Simulation summary

- amorphous indium gallium zinc oxide with an atomic ratio of In:Ga:Zn = 3:2:1, In atom (bonded to 6 O; 3.40 Å from the defect) (the higher in coupling of 2 such) at an O vacancy holding one H (charge +1; as H on metal; the missing O was bonded to 2 In and 1 Ga; nearest metals In at 1.9 Å, In at 2.1 Å, Ga at 2.7 Å, Ga at 3.1 Å and Ga at 3.4 Å): HSE06 on r2SCAN geometries (remark: such values missed their lab check, which had only other elements; a learned potential made the glass) nuclear quadrupole interaction constant C_Q(¹¹⁵In) -217 MHz
- amorphous indium gallium zinc oxide with an atomic ratio of In:Ga:Zn = 1:4:1, In atom (bonded to 6 O; 3.37 Å from the defect) at an O vacancy holding one H (charge -1; as H on metal; the missing O was bonded to 1 In, 1 Ga and 2 Zn; nearest metals Zn at 1.9 Å, Zn at 2.0 Å, Ga at 2.2 Å, In at 2.2 Å and Ga at 3.4 Å): HSE06 on r2SCAN geometries (remark: such values missed their lab check, which had only other elements; a learned potential made the glass; metals trap two of the electrons, and in HSE06 such forms are almost never as stable as charge +1; includes a lasting rearrangement of the glass; the sign means little, as η is near 1) nuclear quadrupole interaction constant C_Q(¹¹⁵In) -256 MHz
- amorphous oxide of In and Zn in the atomic ratio 2:1, In atom (bonded to 5 O at 2.12 to 2.22 Å), pristine structure from quench run 4: HSE06 on r2SCAN geometries (remark: such values missed their lab check, which had only other elements; a learned potential made the glass) nuclear quadrupole interaction constant C_Q(¹¹⁵In) 265 MHz
- amorphous oxide of In and Zn in the atomic ratio 5:1, In atom (bonded to 5 O; to 6 O without the defect; 2.29 Å from the defect) at an O vacancy (charge +2; the missing O was bonded to 1 In and 2 Zn; nearest metals Zn at 2.0 Å, Zn at 2.1 Å, In at 2.3 Å, Zn at 3.2 Å and In at 3.6 Å): LAK on r2SCAN geometries (remark: such values missed their lab check, which had only other elements; a learned potential made the glass) nuclear quadrupole interaction constant C_Q(¹¹⁵In) 331 MHz
- amorphous oxide of In and Zn in the atomic ratio 1:2, In atom (bonded to 5 O; 3.28 Å from the defect) at an O vacancy (charge 0; the missing O was bonded to 5 Zn; nearest metals Zn at 1.7 Å, Zn at 1.8 Å, Zn at 2.0 Å, Zn at 2.1 Å and Zn at 2.5 Å): HSE06 on r2SCAN geometries (remark: such values missed their lab check, which had only other elements; a learned potential made the glass; it may ionize in a larger cell) nuclear quadrupole interaction constant C_Q(¹¹⁵In) -186 MHz
- amorphous oxide of In and Ga in the atomic ratio 3:1, In atom (bonded to 5 O; 3.11 Å from the defect) at interstitial H (charge -1; as H on metal; nearest metals Ga at 1.6 Å, In at 2.4 Å, In at 3.1 Å, In at 3.3 Å and Ga at 3.6 Å): HSE06 on r2SCAN geometries (remark: such values missed their lab check, which had only other elements; a learned potential made the glass; usually not the lowest form at this charge; includes a lasting rearrangement of the glass; the sign means little, as η is near 1) nuclear quadrupole interaction constant C_Q(¹¹⁵In) -218 MHz
- amorphous indium gallium zinc oxide with an atomic ratio of In:Ga:Zn = 3:1:1, In atom (bonded to 5 O; 3.61 Å from the defect) at an O vacancy with one H 3.9 Å away (charge +1; as H on metal; the missing O was bonded to 1 In and 3 Zn; the metals nearest to the vacant site are Zn at 2.0 Å, Zn at 2.1 Å, Zn at 2.4 Å, In at 2.5 Å and In at 3.0 Å): DFT-r2SCAN (remark: such values missed their lab check, which had only other elements; a learned potential made the glass) nuclear quadrupole interaction constant C_Q(¹¹⁵In) 237 MHz, electric field gradient asymmetry parameter 0.85
- amorphous indium gallium zinc oxide with an atomic ratio of In:Ga:Zn = 5:1:6, In atom (bonded to 6 O; 3.74 Å from the defect) at an O vacancy holding one H (charge -1; as H on metal; the missing O was bonded to 4 In; nearest metals In at 1.5 Å, In at 2.1 Å, In at 2.2 Å, In at 2.5 Å and Zn at 3.7 Å): HSE06 on r2SCAN geometries (remark: such values missed their lab check, which had only other elements; a learned potential made the glass; it may ionize in a larger cell; metals trap two of the electrons, and in HSE06 such forms are almost never as stable as charge +1) nuclear quadrupole interaction constant C_Q(¹¹⁵In) 270 MHz
- amorphous indium gallium zinc oxide with an atomic ratio of In:Ga:Zn = 4:1:1, In atom (bonded to 5 O; to 4 O without the defect; 3.45 Å from the defect) at interstitial H (charge -1; as H on metal; nearest metals Zn at 1.7 Å, In at 1.8 Å, Ga at 2.8 Å, In at 3.3 Å and In at 3.4 Å): LAK on r2SCAN geometries (remark: such values missed their lab check, which had only other elements; a learned potential made the glass; usually not the lowest form at this charge) nuclear quadrupole interaction constant C_Q(¹¹⁵In) 124 MHz
- amorphous oxide of In and Ga in the atomic ratio 1:2, In atom (bonded to 6 O; 3.59 Å from the defect) at an O vacancy holding one H (charge +1; as H on metal; the missing O was bonded to 2 In and 1 Ga; nearest metals Ga at 1.9 Å, In at 2.7 Å, Ga at 3.0 Å, Ga at 3.2 Å and In at 3.2 Å): DFT-r2SCAN (remark: such values missed their lab check, which had only other elements; a learned potential made the glass) nuclear quadrupole interaction constant C_Q(¹¹⁵In) -185 MHz, electric field gradient asymmetry parameter 0.85
- amorphous indium gallium zinc oxide with an atomic ratio of In:Ga:Zn = 10:1:1, In atom (bonded to 6 O; 3.64 Å from the defect) at interstitial H (charge +1; as a hydroxyl; nearest metals Ga at 2.4 Å, In at 2.6 Å, In at 2.8 Å, In at 2.9 Å and Zn at 3.2 Å): HSE06 on r2SCAN geometries (remark: such values missed their lab check, which had only other elements; a learned potential made the glass; includes a lasting rearrangement of the glass) nuclear quadrupole interaction constant C_Q(¹¹⁵In) -140 MHz
- amorphous oxide of In and Ga in the atomic ratio 2:1, In atom (bonded to 5 O at 2.07 to 2.34 Å), pristine structure from quench run 6: DFT-r2SCAN (remark: such values missed their lab check, which had only other elements; a learned potential made the glass) nuclear quadrupole interaction constant C_Q(¹¹⁵In) -130 MHz, electric field gradient asymmetry parameter 0.74
- amorphous indium gallium zinc oxide with an atomic ratio of In:Ga:Zn = 3:1:2, In atom (with a share of the trapped electrons; neighbours O at 2.11, 2.20, 2.21 and 2.27 Å; nearest metal In at 3.02 Å; 3.26 Å from the defect) at interstitial H (charge -1; as a hydroxyl; nearest metals Zn at 2.4 Å, Zn at 2.5 Å, Ga at 2.9 Å, Ga at 3.2 Å and In at 3.3 Å): DFT-r2SCAN (remark: such values missed their lab check, which had only other elements; a learned potential made the glass; it may ionize in a larger cell; metals trap two of the electrons, and in HSE06 such forms are almost never as stable as charge +1; includes a lasting rearrangement of the glass) nuclear quadrupole interaction constant C_Q(¹¹⁵In) 293 MHz, electric field gradient asymmetry parameter 0.39
- amorphous indium gallium zinc oxide with an atomic ratio of In:Ga:Zn = 2:1:3, In atom (bonded to 6 O; 3.65 Å from the defect) at an O vacancy holding one H (charge +1; as H on metal; the missing O was bonded to 2 In and 1 Ga; nearest metals In at 2.1 Å, In at 2.3 Å, Ga at 2.7 Å, Zn at 3.0 Å and Ga at 3.2 Å): HSE06 on r2SCAN geometries (remark: such values missed their lab check, which had only other elements; a learned potential made the glass; includes a lasting rearrangement of the glass) nuclear quadrupole interaction constant C_Q(¹¹⁵In) 154 MHz
- amorphous indium gallium zinc oxide with an atomic ratio of In:Ga:Zn = 2:1:2, In atom (with a share of the trapped electrons; neighbours O at 2.10, 2.15, 2.32 and 2.49 Å; nearest metal Zn at 2.54 Å; 1.97 Å from the defect) at an O vacancy with one H 2.2 Å away (charge -1; as H on metal; the missing O was bonded to 2 In and 1 Zn; the metals nearest to the vacant site are Zn at 1.7 Å, In at 2.0 Å, In at 2.4 Å, Zn at 2.9 Å and Ga at 3.5 Å): LAK on r2SCAN geometries (remark: such values missed their lab check, which had only other elements; a learned potential made the glass; metals trap two of the electrons, and in HSE06 such forms are almost never as stable as charge +1) nuclear quadrupole interaction constant C_Q(¹¹⁵In) -462 MHz, electric field gradient asymmetry parameter 0.42
- amorphous indium gallium zinc oxide with an atomic ratio of In:Ga:Zn = 1:1:4, In atom (neighbours O at 2.15, 2.19, 2.19, 2.24 and 2.38 Å; H at 1.85 Å; nearest metal Ga at 3.10 Å; 1.85 Å from the defect) at an O vacancy holding one H (charge -1; as H on metal; the missing O was bonded to 1 In and 2 Zn; nearest metals Zn at 1.6 Å, Zn at 1.8 Å, In at 1.8 Å, Zn at 2.8 Å and In at 2.9 Å): HSE06 on r2SCAN geometries (remark: such values missed their lab check, which had only other elements; a learned potential made the glass; metals trap two of the electrons, and in HSE06 such forms are almost never as stable as charge +1; the sign means little, as η is near 1) nuclear quadrupole interaction constant C_Q(¹¹⁵In) 262 MHz, electric field gradient asymmetry parameter 0.94
- amorphous oxide of In and Ga in the atomic ratio 1:1, In atom (bonded to 6 O; 2.77 Å from the defect) at interstitial H (charge +1; as a hydroxyl; nearest metals Ga at 2.4 Å, Ga at 2.7 Å, In at 2.8 Å, In at 2.8 Å and In at 2.8 Å): DFT-r2SCAN (remark: such values missed their lab check, which had only other elements; a learned potential made the glass) nuclear quadrupole interaction constant C_Q(¹¹⁵In) 182 MHz, electric field gradient asymmetry parameter 0.69
- amorphous indium gallium zinc oxide with an atomic ratio of In:Ga:Zn = 1:3:2, In atom (bonded to 5 O; to 6 O without the defect; 2.49 Å from the defect) at an O vacancy (charge 0; the missing O was bonded to 1 In and 2 Ga; nearest metals Ga at 1.6 Å, Ga at 1.8 Å, In at 2.5 Å, Ga at 3.0 Å and Zn at 3.2 Å): DFT-r2SCAN (remark: such values missed their lab check, which had only other elements; a learned potential made the glass) nuclear quadrupole interaction constant C_Q(¹¹⁵In) -371 MHz, electric field gradient asymmetry parameter 0.52
- amorphous indium gallium zinc oxide with an atomic ratio of In:Ga:Zn = 5:1:3, In atom (bonded to 5 O at 2.04 to 2.26 Å), pristine structure from quench run 5: HSE06 on r2SCAN geometries (remark: such values missed their lab check, which had only other elements; a learned potential made the glass) nuclear quadrupole interaction constant C_Q(¹¹⁵In) 357 MHz
- amorphous indium gallium zinc oxide with an atomic ratio of In:Ga:Zn = 2:3:1, In atom (bonded to 5 O at 2.03 to 2.38 Å), pristine structure from quench run 4: DFT-r2SCAN (remark: such values missed their lab check, which had only other elements; a learned potential made the glass) nuclear quadrupole interaction constant C_Q(¹¹⁵In) -302 MHz, electric field gradient asymmetry parameter 0.85
- amorphous form of In₂O₃, In atom (bonded to 6 O; to 5 O without the defect; 3.65 Å from the defect) at an O vacancy with one H 3.8 Å away (charge -1; as H on metal; the missing O was bonded to 3 In; the metals nearest to the vacant site are In at 1.8 Å, In at 1.9 Å, In at 2.2 Å, In at 3.5 Å and In at 3.5 Å): HSE06 on r2SCAN geometries (remark: such values missed their lab check, which had only other elements; a learned potential made the glass; it may ionize in a larger cell; metals trap two of the electrons, and in HSE06 such forms are almost never as stable as charge +1) nuclear quadrupole interaction constant C_Q(¹¹⁵In) -168 MHz
- amorphous indium gallium zinc oxide with an atomic ratio of In:Ga:Zn = 1:2:1, In atom (bonded to 5 O at 2.06 to 2.19 Å), pristine structure from quench run 8: DFT-r2SCAN (remark: such values missed their lab check, which had only other elements; a learned potential made the glass) nuclear quadrupole interaction constant C_Q(¹¹⁵In) 78 MHz, electric field gradient asymmetry parameter 0.87
- reduced-density amorphous InGaZnO₄ (ρ = 5.53 g cm⁻³), In atom (bonded to 5 O; 3.28 Å from the defect) at an O vacancy with one H 2.7 Å away (charge -1; as H on metal; the missing O was bonded to 2 In and 1 Zn; the metals nearest to the vacant site are Zn at 1.7 Å, In at 1.7 Å, In at 2.3 Å, Zn at 3.2 Å and In at 3.3 Å): DFT-r2SCAN (remark: such values missed their lab check, which had only other elements; a learned potential made the glass; metals trap two of the electrons, and in HSE06 such forms are almost never as stable as charge +1) nuclear quadrupole interaction constant C_Q(¹¹⁵In) -402 MHz, electric field gradient asymmetry parameter 0.84
- amorphous In-Zn oxide (In:Zn = 1:1), In atom (bonded to 6 O; 2.64 Å from the defect) at interstitial H (charge +1; as a hydroxyl; nearest metals Zn at 2.5 Å, Zn at 2.6 Å, Zn at 2.6 Å, In at 2.6 Å and In at 2.8 Å): DFT-r2SCAN (remark: such values missed their lab check, which had only other elements; a learned potential made the glass) nuclear quadrupole interaction constant C_Q(¹¹⁵In) -267 MHz, electric field gradient asymmetry parameter 0.83